First-principles data

r2SCAN+SOC predicts that a (11-20) slab of PbSiGe2 (P3m1) (thickness t = 6.3 Å) (remark: doubtful: it includes the strain energy of another functional's geometry) has a surface energy of 0.6 J/m².
DFT (PBE) gives a (11-20) slab of MgZnO2 (P3m1) (thickness t = 8.2 Å) (remark: doubtful: it includes the strain energy of another functional's geometry) a surface energy of 1.1 J/m².
r2SCAN meta-GGA predicts that a (110) slab of tetragonal LaC2 (I4/mmm) (thickness t = 16.8 Å) has a surface energy of 0.7 J/m².
DFT (PBE) predicts that a (110) slab of cubic NbC (thickness t = 7.9 Å) (remark: doubtful: it includes the strain energy of another functional's geometry) has a surface energy of 3.1 J/m². Experimentally, NbC (Fm-3m) has a mean surface energy of 2.35 J/m².
DFT (PBE) gives a (010) slab of FeB-type TiSi (thickness t = 5.4 Å) (remark: doubtful: it includes the strain energy of another functional's geometry) a surface energy of 1.9 J/m².
PET-OMat-S (machine-learned potential) gives a (10-10) slab of wurtzite GaSb (thickness t = 11.2 Å) a surface energy of 0.4 J/m².
PET-OMAD-S+D3(BJ) (machine-learned potential) gives a (100) slab of CdZn4SSe4 (Imm2) (thickness t = 4.1 Å) a surface energy of 0.6 J/m².
DFT (PBEsol) predicts that a (001) slab of Pt2Mo-type VNi2 (thickness t = 15.0 Å) has a surface energy of 3.0 J/m².
BLYP predicts that a (111) slab of Cu (thickness t = 4.1 Å) (remark: doubtful: it includes the strain energy of another functional's geometry) has a surface energy of 0.7 J/m². Measurements on Cu (Fm-3m) find a mean surface energy of 1.65 J/m².
r2SCAN+D3(BJ) predicts that the (010) surface of In5NP3As (Imm2) (8.2 Å film) has a surface energy of 0.8 J/m².
PBE+D3(BJ) predicts that a (010) slab of PbSn3O8 (Cmmm) (thickness t = 6.9 Å) (remark: doubtful: it includes the strain energy of another functional's geometry) has a surface energy of 1.0 J/m².
DFT (PBEsol) predicts that the (110) surface of HfZrCN (P4/mmm) (6.9 Å film) has a surface energy of 1.7 J/m².
PET-OMat-S (machine-learned potential) gives a (001) slab of orthorhombic TiNiSi (thickness t = 7.0 Å) a surface energy of 2.4 J/m².
AM05 gives a (10-10) slab of MgZnSe2 (P63mc) (thickness t = 3.6 Å) a surface energy of 0.4 J/m².
DFT (PBEsol) gives the (100) surface of MgAlB4 (Immm) (7.6 Å film) a surface energy of 2.8 J/m².
DFT (PBEsol) predicts that a (001) slab of Fe2Mn (I4/mmm) (thickness t = 15.9 Å) (remark: doubtful) has a surface energy of 3.2 J/m².
r2SCAN meta-GGA gives the (100) surface of VWN2 (Imm2) (5.7 Å film) (remark: doubtful: it includes the strain energy of another functional's geometry) a surface energy of 2.8 J/m².
DFT (PBEsol) predicts that the (010) surface of Ga2AlAs3 (Cm) (6.0 Å film) has a surface energy of 0.8 J/m².
PW91 gives a (11-20) slab of SnGe4C (P3m1) (thickness t = 3.9 Å) (remark: doubtful: it includes the strain energy of another functional's geometry) a surface energy of 0.3 J/m².
MACE-MPA-0 (machine-learned potential) gives a (11-20) slab of Cu2GaAlO4 (P-3m1) (thickness t = 4.4 Å) a surface energy of 1.1 J/m².
MACE-MPA-0 (machine-learned potential) predicts that a (100) slab of Ni3Sn (Pmmn) (thickness t = 8.4 Å) has a surface energy of 1.5 J/m².
BLYP predicts that a (100) slab of BaCoFeAs2 (I-4m2) (thickness t = 3.9 Å) (remark: doubtful: it includes the strain energy of another functional's geometry) has a surface energy of 0.9 J/m².
SevenNet-0 (machine-learned potential) gives a (001) slab of CoCu (P2/m) (thickness t = 6.1 Å) a surface energy of 1.6 J/m².
optB86b-vdW predicts that the (11-20) surface of FeNiSe2 (P-3m1) (5.4 Å film) (remark: doubtful: it includes the strain energy of another functional's geometry) has a surface energy of 0.8 J/m².